Calculated properties

Sn2Ir (Fm-3m), (110) biaxial strain, ε = -0.75% by MS1 -> electronic DOS in a window of about ±0.2 eV centered on the Fermi energy 0.404 states/eV per atom, Fermi velocity averaged over the Fermi surface 7.904 10⁵ m/s, strain-induced change in total energy 1.428 meV per atom, avg. in-plane stress (+ = tension) -1.152 GPa
Ta3TeSe5 (Cm) by r²SCAN (remark: doubtful) -> electronic DOS in a window of about ±0.2 eV centered on the Fermi energy 0.396 states/eV per atom
Al4Pd2CaSrSi2 (C2), (100) biaxial strain, ε = +2.4% by PBEsol -> electronic DOS in a window of about ±0.2 eV centered on the Fermi energy 0.286 states/eV per atom, avg. in-plane stress (+ = tension) 3.410 GPa
NiPtRhFe (Pmmm) by LDA+SOC -> electronic DOS in a window of about ±0.2 eV centered on the Fermi energy 1.116 states/eV per atom, maximum local spin moment 2.851 μB, maximum absolute m_orb over all atomic sites 0.074 μB
Ir3Co (Pm-3m) by r²SCAN -> electronic DOS in a window of about ±0.2 eV centered on the Fermi energy 1.339 states/eV per atom, Fermi velocity averaged over the Fermi surface 4.228 10⁵ m/s
TaIr3Al2 (P4/mmm), at 5 GPa by TASK -> electronic DOS in a window of about ±0.2 eV centered on the Fermi energy 0.235 states/eV per atom
Zn3Pt4Cd (I4/mmm) by PBEsol -> electronic DOS in a window of about ±0.2 eV centered on the Fermi energy 0.228 states/eV per atom
SnNbS4 (P2/m), in the NbPtS4 lattice by r²SCAN+D3(BJ) -> electronic DOS in a window of about ±0.2 eV centered on the Fermi energy 0.444 states/eV per atom
Al2La6NO (Fm-3m), -3% biaxial strain in (110), no Poisson relaxation by r²SCAN (remark: doubtful) -> electronic DOS in a window of about ±0.2 eV centered on the Fermi energy 0.383 states/eV per atom
FeCl2F6 (R-3), in the OsCl2F6 lattice by OFR2 (remark: doubtful: the average over energy may be far from the value at the Fermi level itself, and can even change the other way) -> electronic DOS in a window of about ±0.2 eV centered on the Fermi energy 0.621 states/eV per atom
In4Ti2Ca (I4/mmm) by r²SCAN+rVV10 -> electronic DOS in a window of about ±0.2 eV centered on the Fermi energy 0.835 states/eV per atom
Pd2La3 (I4/mmm), in the La3Cu2 lattice by LDA -> electronic DOS in a window of about ±0.2 eV centered on the Fermi energy 1.080 states/eV per atom
WTa6 (C2/m), +4.5% biaxial strain in (010), no Poisson relaxation by PBEsol -> electronic DOS in a window of about ±0.2 eV centered on the Fermi energy 1.225 states/eV per atom, strain-induced change in total energy 92.65 meV per atom, avg. in-plane stress (+ = tension) 17.27 GPa
Zr2AuNiCu2In2 (P-4m2) by AM05 -> electronic DOS in a window of about ±0.2 eV centered on the Fermi energy 0.238 states/eV per atom
SnKTe2 (I4/mcm) by HSE06 -> electronic DOS in a window of about ±0.2 eV centered on the Fermi energy 0.240 states/eV per atom
CuTa (P4/nmm) by PBEsol -> electronic DOS in a window of about ±0.2 eV centered on the Fermi energy 0.757 states/eV per atom, Fermi velocity averaged over the Fermi surface 4.583 10⁵ m/s, modulus of rigidity (Hill average) 43.77 GPa, E_VRH 121.9 GPa, Poisson's ratio νH in the Hill approximation 0.393, longitudinal sound speed in the polycrystalline material 4.226 km/s
SnNiCu (P-62m), in the PdNiSn lattice by PBEsol -> electronic DOS in a window of about ±0.2 eV centered on the Fermi energy 0.536 states/eV per atom
BiInAuNi3 (P-6m2), in the Ni3CuInBi lattice by HISS+SOC -> electronic DOS in a window of about ±0.2 eV centered on the Fermi energy 0.289 states/eV per atom
GeTiS2Te2 (P-3m1) by rev-vdW-DF2 -> electronic DOS in a window of about ±0.2 eV centered on the Fermi energy 0.364 states/eV per atom
CuMnAl4 (P4/mmm), in the Ti4MnCu lattice by r²SCAN (remark: doubtful: the run may have ended in a false, metastable or unconverged electronic or spin state) -> electronic DOS in a window of about ±0.2 eV centered on the Fermi energy 0.835 states/eV per atom, maximum local spin moment 0.000 μB
Al3Ni2Co (P-3m1) by AM05 -> electronic DOS in a window of about ±0.2 eV centered on the Fermi energy 0.645 states/eV per atom
CuTiSiP (P4/nmm), in the ZrCuSiP lattice by r²SCAN -> electronic DOS in a window of about ±0.2 eV centered on the Fermi energy 0.244 states/eV per atom
Cu6AgNi (P2/m), at p = 5 GPa by LDA -> electronic DOS in a window of about ±0.2 eV centered on the Fermi energy 0.351 states/eV per atom
A15 PtV3 (Pm-3n), (001) biaxial strain, ε = +2% by PBEsol -> electronic DOS in a window of about ±0.2 eV centered on the Fermi energy 1.454 states/eV per atom, strain-induced change in total energy 14.91 meV per atom, avg. in-plane stress (+ = tension) 8.770 GPa
V3PbC (Cmcm), at 8 GPa by LAK -> electronic DOS in a window of about ±0.2 eV centered on the Fermi energy 0.558 states/eV per atom
W2MoHfSi4 (Pmmm) by r²SCAN -> electronic DOS in a window of about ±0.2 eV centered on the Fermi energy 0.550 states/eV per atom
Hf7Mo (P4/mmm) by MS0 -> electronic DOS in a window of about ±0.2 eV centered on the Fermi energy 1.417 states/eV per atom
PtPdCo (Imm2) by OFR2 -> electronic DOS in a window of about ±0.2 eV centered on the Fermi energy 0.841 states/eV per atom, Fermi velocity averaged over the Fermi surface 3.652 10⁵ m/s, spin polarisation in the vicinity of the Fermi level -51.13 %, maximum local spin moment 2.028 μB
ZrHfCa2Sb4 (P2/m) by SCAN+rVV10 -> electronic DOS in a window of about ±0.2 eV centered on the Fermi energy 0.189 states/eV per atom
KB6 (Pm-3m) by rSCAN -> electronic DOS in a window of about ±0.2 eV centered on the Fermi energy 0.190 states/eV per atom
L12 Pd3V, +4.5% uniaxial deformation along [001], cell otherwise fixed by LDA -> electronic DOS in a window of about ±0.2 eV centered on the Fermi energy 1.263 states/eV per atom, spin polarisation in the vicinity of the Fermi level 88.26 %, maximum local spin moment 1.276 μB
SrCo3 (R-3m) by HSE12s -> electronic DOS in a window of about ±0.2 eV centered on the Fermi energy 0.365 states/eV per atom, spin polarisation in the vicinity of the Fermi level -9.56 %, maximum local spin moment 2.084 μB